DFT results

We ran transition-state theory on r²SCAN-D4//PBE0-D3(BJ) on the gas-phase reaction GaH2(SiH3) → GaH + SiH4 (remark: not checked against measurements) and found that its log10 of the high-pressure rate constant in s⁻¹ (200 °C) is -3.5, its log10 of the high-pressure rate constant in s⁻¹ (300 °C) is -0.7 and its log10 of the high-pressure rate constant in s⁻¹ (400 °C) is 1.2. When a Ga atom (bonded to 4 O; to 5 O without the defect; 2.18 Å from the defect) at an O vacancy holding two H (charge +2; as one H on metal and a hydroxyl; the missing O was bonded to 1 In, 1 Ga and 2 Zn; nearest metals Zn at 1.8 Å, Zn at 2.0 Å, Ga at 2.2 Å, In at 2.9 Å and Zn at 3.3 Å) in a-In–Ga–Zn–O with cation ratio In:Ga:Zn = 2:1:2 is calculated with HSE06 on r²SCAN geometries (remark: such values missed their lab check; a learned potential made the glass), the quadrupole coupling C_Q of ⁷¹Ga is 46.5 MHz. When the reaction H2* + F* → HF* + H* on Mo(110) precovered with 8.0 O per nm² (1.12 nm² cell) is calculated with rev-vdW-DF2, the H-H distance in the transition state (breaking bond) is 1.05 Å, the H-F distance in the transition state (forming bond) is 1.20 Å, the magnitude of the transition state's imaginary frequency (rigid slab) is 792 cm-1, the net Bader charge on the adsorbate in the transition state is -0.62 e and the zero-point correction to the forward barrier is -0.01 eV. When an isolated neutral Ni–La atom pair (lowest state found, referenced to the free atoms) is calculated with scalar-relativistic CCSD(T) (remark: not checked against measurements), the interaction energy (2 Å apart) is -2.150 eV. When gaseous POCl⁻ (doublet, anion of: chlorooxophosphorus) is calculated with ωB97X-D3(BJ), the harmonic wavenumber (mode 1 of 3 in ascending order) is 231 cm-1, the harmonic wavenumber (mode 2 of 3 in ascending order) is 358 cm-1 and the harmonic wavenumber (mode 3 of 3 in ascending order) is 1161 cm-1. We ran RPBE//r²SCAN+rVV10 on initially bare monoclinic ZrO2(-111), after replacing 5.3 O per nm² by 2 Cl each (1.33 nm² cell) (remark: a rebuilt layer, which a real surface needn't reach) and found that its shift of the vacuum level from the unmodified surface (against the potential deep in the slab) is 2.28 eV. When HfI4 on the bare RuAl(110) surface (1.00 intact molecules per nm²) is calculated with r²SCAN+rVV10 (remark: this method missed its lab check; partly dissociated, with a bond stretched by over 18%), the adsorption energy (negative if bound) is -5.26 eV. When Al6Re (Cmcm, #63) is calculated with PBEsol (remark: not checked against measurements), the Schottky defect formation energy per formula unit (defects far apart) is 8.67 eV, the antisite pair formation energy (defects far apart) is 3.07 eV, the Al Frenkel pair formation energy (defects far apart) is 2.60 eV and the Re Frenkel pair formation energy (defects far apart) is 3.93 eV. We ran ωB97M-V//ωB97X-D3(BJ) on gaseous MnCp(NH2) (name: amido(cyclopentadienyl)manganese) and found that its Mn 4s share of the extra electron's orbital in the relaxed anion is 50 %, its Mn 3d share of the extra electron's orbital in the relaxed anion is 29 %, its share of the extra electron's orbital in the relaxed anion that lies outside the free atoms' occupied shells is 18 % and its root-mean-square radius of the extra electron's orbital in the relaxed anion is 2.5 Å. When an O vacancy in a stack of orthorhombic Hf0.5Zr0.5O2 sandwiched between TiN(111) electrodes with an O excess of 5.6 nm⁻² (d = 1.5 Å from the electrode's outermost plane, interface 1, 2 Hf + 3 Ti coordination, 6.3×10¹³ cm^-2) is calculated with LAK (remark: one site in one model; the defect moves or rebonds away from this site; not checked against measurements), the formation energy at the electrode's Fermi level (against O2 molecules) is 5.00 eV, the scavenging energy to move this site's O into the electrode (negative if favourable) (between the electrode's inner atoms) is 6.47 eV, the scavenging energy to move this site's O into the electrode (negative if favourable) (in a vacancy of N that the electrode already has) is 0.16 eV and the energy to move this site's O to the nearer interface (negative if favourable) is 0.47 eV. We ran optB88-vdW//rev-vdW-DF2 on the elementary step cyclo[C(CHC)CH(O)CCHCHCH]* + O* -> cyclo[C(CHC)CCHCHCCH(O)]* + OH* on the Ru(10-15) surface (remark: not checked against measurements) and found that its reaction energy (each species adsorbed separately) is 0.54 eV. When an O atom (bonded to 4 In; 2.96 Å from the defect) at interstitial H (charge +1; as a hydroxyl; nearest metals In at 2.6 Å, In at 2.7 Å, In at 2.7 Å, Ga at 2.9 Å and In at 3.0 Å) in amorphous In-Ga-Zn oxide (In:Ga:Zn = 10:1:1) is calculated with HSE06 on r²SCAN geometries (remark: such values missed their lab check; a learned potential made the glass), the quadrupole coupling C_Q of ¹⁷O is 1.73 MHz.